## ScCo/H-terminated diamond(100)
DFT-r2SCAN results
γ$_{int}$: 1.75 J/m2

## P-6m2 WN(0001) on P3221 SiO2(01-11)
r2SCAN+rVV10 results
minimum interfacial distance: 1.96 Å
interface dipole potential: 0.74 eV